First-principles data

CoAl (Pm-3m), in compression along [110], other stresses relaxed
functional: RPBE
remark: not checked against measurements
ideal strength in compression (first peak of true stress vs. strain): 25.0 GPa
nominal compressive strain at the stress maximum: 12 %